CaAl2Ge2O8 [P-3] / r²SCAN / electron density of states mass: 0.45 m_e / effective density of conduction states at 300 K: 7.6e+18 per cm³ / distance to the next conduction band: 2.00 eV / hole mass: 10 m_e / hole density of states mass: 15 m_e / effective density of valence states at 300 K: 1.4e+21 per cm³
Rb2HgU3Se8 [P1] / r²SCAN+rVV10 / mean Bader charge (Rb): 0.82 e / mean Bader charge (Hg): -0.02 e / mean Bader charge (U): 1.99 e / mean Bader charge (Se): -0.95 e